Calculated properties

Task: estimate the r²SCAN result for trigonal Cr4ZrHf (P-3m1, No. 164).
Answer: cell volume per atom 14.8 A^3/atom

Q: What does r²SCAN give for Na4ZnP2 (R-3m)?
A: The cell volume per atom is 24.7 A^3/atom.

Task: estimate the r2SCAN+D3(BJ) result for orthorhombic iodotrifluoromethane (Cmc2_1, No. 36) (remark: doubtful: two programs disagree under rev-vdW-DF2).
Answer: cell volume per atom 19.4 A^3/atom

Q: What does r2SCAN+D3(BJ) give for triclinic C4Br4S3 (P-1, No. 2) (at a pressure of 1 GPa)?
A: The cell volume per atom is 21.3 A^3/atom.